Calculated properties

MgMn4Ni4Pt in R-3m | r²SCAN | E_f -0.34 eV per atom
Cu2ScS3 in R3m | PBE | calculated Eg 0.00 eV
I4Li6O in Im-3m | r2SCAN+rVV10 | density 3.24 g/cc | atomisation energy per atom 3.13 eV per atom
N2NiW in P6_3/mmc | HSE06 | calculated minimum vertical gap between the valence and conduction bands 0.26 eV
URhSb in F-43m | PBE | E_f -0.50 eV per atom
Cl6CsInSn in P2_1 | HSEsol | calculated minimum vertical gap between the valence and conduction bands 4.54 eV | calculated band gap with SOC 4.43 eV | density 3.44 g/cc | energy above the lowest-energy combination of other phases 6 meV atom⁻¹
Li6Mn2O5 in P-1 | r²SCAN | average volume per atom 9.9 Å³ per atom
GeRuTb in Pnma | PBE | density 9.69 g/cc | energy above the lowest-energy combination of other phases -20 meV atom⁻¹ | density of states at the Fermi level 0.80 per eV per atom
NaMnPO4 in R-3, transition: Néel | r2SCAN+U fit to orders | Curie-Weiss temperature from energy mapping -322 K | spin-wave bandwidth from exchange constants fitted to magnetic orderings 33 meV | magnon velocity from energy mapping 10.7 km/s
Rb2LiAlF6 in R3 | r²SCAN | average volume per atom 16.4 Å³ per atom
P2PtRb2 in Cmcm | r²SCAN | density 4.89 g/cc | energy above the lowest-energy combination of other phases -9 meV atom⁻¹ | atomisation energy per atom 3.44 eV per atom
KO6TaU in P4/nmm | the learned potential PET-OMATPES, at its own relaxed structure and not DFT's | MLIP-relaxed volume 15.00 Å³ per atom | formation energy from a machine learning potential at its own optimized geometries -3.067 eV per atom | MLIP energy above competing phases (MLIP-relaxed structures) 32 meV atom⁻¹